compound, symmetry, system, method, remark, result
TiSi2, Fddd, "C54 structure, axes b < a < c, in shear on (011) along [0-11], other stresses relaxed", DFT (r2SCAN), -, Si–Si distance for the most elongated Si–Si neighbor pair under 17.5% shear strain 2.712 Å; Si–Si distance for the most elongated Si–Si neighbor pair under 21% shear strain 2.767 Å; Si–Si distance for the most elongated Si–Si neighbor pair under 24.5% shear strain 2.825 Å; Si–Si distance for the most elongated Si–Si neighbor pair under 26.2% shear strain 2.855 Å; Si–Si distance for the most elongated Si–Si neighbor pair under 28% shear strain 2.886 Å
CoSi2, Fm-3m, "fluorite-type structure, in biaxial tension in (110), equal strains in the plane, free along its normal", DFT (r2SCAN), past the first instability in r2SCAN, "Si–Si bond length (most elongated bond, biaxial strain ε = 6%) 3.052 Å; Si–Si bond length (most elongated bond, biaxial strain ε = 8%) 3.177 Å; Si–Si bond length (most elongated bond, biaxial strain ε = 10%) 3.278 Å; Si–Si bond length (most elongated bond, biaxial strain ε = 12%) 3.379 Å; Si–Si bond length (most elongated bond, biaxial strain ε = 13.5%) 3.447 Å; Si–Si bond length (most elongated bond, biaxial strain ε = 13.8%) 3.461 Å"
WSi2, I4/mmm, "C11b structure, in tension along [100], other stresses relaxed", DFT (r2SCAN), past the first instability in r2SCAN, interatomic distance for the most elongated Si–Si neighbor pair under 15% tensile strain 2.754 Å; interatomic distance for the most elongated Si–Si neighbor pair under 15.7% tensile strain 2.760 Å; interatomic distance for the most elongated Si–Si neighbor pair under 16.2% tensile strain 2.765 Å; interatomic distance for the most elongated Si–Si neighbor pair under 16.9% tensile strain 2.769 Å; interatomic distance for the most elongated Si–Si neighbor pair under 17.5% tensile strain 2.773 Å
MoSi2, I4/mmm, "C11b structure, in compression along [100], other stresses relaxed", DFT (r2SCAN), past the first instability in r2SCAN, length of the most stretched Si–Si bond at 17% compressive strain 2.564 Å; length of the most stretched Si–Si bond at 18% compressive strain 2.555 Å
Si, Fd-3m, "ordered alloy with Se on 1 of 16 Si sites, neutral Si15Se cell of symmetry F-43m, in shear on (111) along [11-2], other stresses relaxed", DFT (r2SCAN), -, Si–Si distance for the most elongated Si–Si neighbor pair under 17.5% shear strain 2.375 Å; Si–Si distance for the most elongated Si–Si neighbor pair under 21% shear strain 2.386 Å; Si–Si distance for the most elongated Si–Si neighbor pair under 24.5% shear strain 2.397 Å; Si–Si distance for the most elongated Si–Si neighbor pair under 28% shear strain 2.407 Å; Si–Si distance for the most elongated Si–Si neighbor pair under 31.5% shear strain 2.415 Å; Si–Si distance for the most elongated Si–Si neighbor pair under 35% shear strain 2.425 Å